First-principles data

Calculations on Mo((CH3)3CN)2 adsorbed on Si-terminated hexagonal MoSi2(10-11) with rev-vdW-DF2 yield a shortest adsorbate-to-substrate Mo–Si bond distance of 2.38 Å, a shortest bond from adsorbate Mo to surface Mo of 2.70 Å, a shortest adsorbate-to-substrate N–Si bond distance of 1.74 Å, a shortest adsorbate-to-substrate N–Mo bond distance of 2.27 Å, a longest intra-adsorbate C-C bond length of 1.54 Å and an intra-adsorbate Mo–C bond length of 2.63 Å.